DFT results

LAK + Landauer transport predicts that a junction of two C11b-phase MoSi2(110) electrodes with interfacial O at an areal density of 28.2 atoms nm⁻² (listed in order from bottom to top, close-packed rows aligned in plane) (remark: the same calculation in r2SCAN missed its lab check on sharp joins of pure metals; an idealized interface; sensitive to the cell, as the crystal has few channels; tunneling, so only an order of magnitude; a lower structure may exist) has an area-specific resistance of 9690 fΩ m², an average probability of electron reflection of 99.9 % and an areal Landauer conductance of 0.0001031 ×10¹⁵ S/m².
rev-vdW-DF2 predicts that Al(CH3CH(CH2)CH3)3* + CuI* → Al(CH3CH(CH2)CH3)3I* + Cu* on the Al-terminated θ-CuAl2(001) surface (remark: this method missed its lab check; only an estimate, as no saddle converged; further bonds break past the saddle) has a ΔE‡ from the separately adsorbed reactants of 1.55 eV.
ωB97X-D3(BJ) gives the bimolecular gas-phase addition step SiH4 + VOCl3 → VH(SiH3O)Cl3 a Hirshfeld stockholder charge of the first reactant's vanadium atom of 0.45 e, a length of the silicon–hydrogen bond that reacts in the second reactant of 1.48 Å, a Mayer bond order (MBO) of the reactive Si–H bond in the second reactant of 0.96 and a Hirshfeld (stockholder) charge of silicon in the second reactant of 0.29 e.
harmonic transition-state theory on optB88-vdW//rev-vdW-DF2 predicts that the surface reaction SiH2N(C(CH3)(NCH3))(CH3)(ads) → Me-amd(ads) + SiH2(ads) on δ-Ni2Si(100) (Ni termination, b < a < c) (Me-amd: N,N'-dimethylacetamidinate) (remark: the same calculation in rev-vdW-DF2 missed its lab check on barriers; no saddle was found on the path) has a log₁₀ of the forward rate constant k_f (s⁻¹) at 200 °C of 9.5, a log₁₀ of the forward rate constant k_f (s⁻¹) at 300 °C of 10.4, a log₁₀ of the forward rate constant k_f (s⁻¹) at 400 °C of 11.0 and a base-10 logarithm of the per-site reverse rate constant in s⁻¹ at 300 °C and unit coverages of 11.7.
rev-vdW-DF2//r²SCAN+rVV10 gives the etch step (*N)SiF3 + PF5(g) → *N(PF4) + SiF4(g) (PF5 breaking the last Si-N back bond; once the site has reacted with 2 HF; the site also has a dative bond) on β-Si3N4(0001) terminated with 6.0 NH2/nm² and 6.0 NH/nm² (cell area 1.50 nm²) (remark: not checked against measurements; other bonds change too; the by-product is still bonded; the reference surface relaxed to a lower form) a reaction energy from the separated reactants to the adsorbed products, before desorption of 0.04 eV and a product desorption energy of -0.14 eV.
harmonic transition-state theory on optB88-vdW//rev-vdW-DF2 predicts that the TiSi2(131) surface step SiH2Cl2(ad) → SiH2Cl(ad) + Cl(ad) (Strukturbericht C54, Si/Ti-terminated, cell edges a < b < c) (remark: the same calculation in rev-vdW-DF2 missed its lab check on barriers; it probably has a faster way to split) has a log₁₀ of the forward rate constant k_f (s⁻¹) at 200 °C of 9.3, a log₁₀ of the forward rate constant k_f (s⁻¹) at 300 °C of 9.9, a log₁₀ of the forward rate constant k_f (s⁻¹) at 400 °C of 10.3, a base-10 logarithm of the per-site reverse rate constant in s⁻¹ at 300 °C and unit coverages of -0.1 and a log10 of the reactive uptake coefficient per gas-surface collision at T = 300 °C of 0.0.
r²SCAN+rVV10 gives a C atom (in a molecule with no bond to the surface; bonded to 2 H, C and S) of intact adsorbed BuSH on amorphous SiO2 with 4.1 OH per nm² (coverage 0.69 per nm²) (remark: one small patch, and a learned potential made the glass; the surface is metastable, as it has a lower form) a length of the C–H bond of 1.09 Å, a C-C bond distance of 1.52 Å, a length of the C–S bond of 1.82 Å and a height along the surface normal, measured from the adsorbate-free slab's topmost heavy atom of -0.2 Å.
r²SCAN+rVV10 predicts that the reaction Hf(NMe2)4 → Hf(NMe2)3* + NMe2* (Hf(NMe2)4 = tetrakis(dimethylamido)hafnium) at a full inhibitor layer of isopropanol (bound by iPrOH → C3H7O* + ½ H2; 4.0 per nm²) on W(110) (clean surface) (supercell area of 1.48 nm²) (remark: not checked against measurements; from a constrained structure, not a true saddle) has an energy of the transition state with respect to the separated reactants of 1.63 eV, a surface reaction barrier starting from the adsorbed state of 2.37 eV and a shift of the transition-state energy by the inhibitor, inhibited less uninhibited surface, each at its best site of 5.21 eV.
PBE0-D3(BJ)/SMD//B3LYP-D4 gives Zr–O bond cleavage in Zr(OH)3-OZr(OH)3 (a cluster model of ZrO2) by HF together with H3O⁺ in aqueous solution (explicit solvation by 3 extra waters, 1 molar etchant in preassociated form, bond from metal to entering group formed first) (remark: this method missed its lab check; the change with temperature is unreliable; the metal has fewer neighbors than in many solids, so may react far more easily than its film; the metal may hold too few waters; ωB97M-V's barriers on metals are below measured ones; forms with a further bridge, which can be much lower, were left out) a log10 k (Eyring, per bond, k in s⁻¹, 80 °C, 1 M preassociated etchant) of 6.6.
ωB97M-V//r²SCAN+rVV10 gives the reaction Ru(dmbd)(CO)3 → Ru(dmbd)(CO)2* + CO (Ru(dmbd)(CO)3 = tricarbonyl(2,3-dimethylbutadiene)ruthenium) on a-HfO2 slab with 6.7 surface OH per nm² (supercell area of 1.19 nm²) (remark: r2SCAN+rVV10 missed its lab check on barriers; one patch of a glass that a learned potential made; other bonds change too; the saddle may be that of another motion) a surface reaction barrier starting from the adsorbed state of 2.09 eV and an energy of the transition state with respect to the separated reactants of 0.91 eV.
ωB97M-V/SMD//B3LYP-D4 predicts that the aqueous reaction HF + GeH(OH)(GeH3)2 → H2O + GeHF(GeH3)2 (undissociated molecules at 1 mol/L in pure water, no explicit solvent) (remark: checked against only a few measurements; the continuum hydrates HF too weakly) has a ΔG of reaction (25 °C) of -33.6 kJ mol⁻¹ and an electronic reaction energy of -41.3 kJ mol⁻¹.
HSE predicts that antisite Ga on the Zn sublattice adjacent to substitutional N on the O site in InGaZnO4 (IGZO) (P2/m, monoclinic) (cation-ordered cell, minimum-energy defect configuration for every charge state) (remark: the supercell may bias an open shell's anisotropy; not checked against measurements) has a lowest principal value of the elastic dipole tensor for q = +1, E_F = E_VBM (positive = expansive) of -1.2 eV, an intermediate principal component of the defect elastic dipole in charge state +1, Fermi energy at the valence-band maximum, positive for a defect that expands the host of -0.4 eV and a P_1 in the +1 charge state for E_F = E_v (elastic dipole principal values ordered P_1 ≥ P_2 ≥ P_3, positive for dilatation of the crystal) of 6.6 eV.